WTe2 (Pnma, orthorhombic) by Boltzmann transport at a constant relaxation time (r2SCAN's bands fitted to HSE06's, with spin-orbit coupling) → Seebeck coefficient with 10²⁰ electrons per cm³ at 600 K from the bands alone -110 μV/K, conductivity mass with 10²⁰ holes per cm³ at 600 K 0.69 mₑ, Seebeck coefficient with 10²⁰ holes per cm³ at 600 K from the bands alone 60 μV/K, ratio of the best axis's peak power factor with electrons at 600 K to the worst axis's at that doping 90.8, ratio of the best axis's peak power factor with holes at 600 K to the worst axis's at that doping 30.4, complexity factor with 10²⁰ electrons per cm³ at 600 K 2.8
HfTeS (C2/m, monoclinic), temperature: 600, bands: hse06, doping: 20 by Boltzmann transport at a constant relaxation time (r2SCAN's bands fitted to HSE06's, with spin-orbit coupling) → Seebeck coefficient with 10²⁰ electrons per cm³ at 600 K from the bands alone -66 μV/K, conductivity mass with 10²⁰ electrons per cm³ at 600 K 0.51 mₑ, complexity factor with 10²⁰ electrons per cm³ at 600 K 6.1, peak power factor with electrons at 600 K for 10 fs 31.8 μW/(cm K²), peak power factor with electrons at 600 K for 10 fs along the best axis 58.0 μW/(cm K²), ratio of the best axis's peak power factor with electrons at 600 K to the worst axis's at that doping 16.8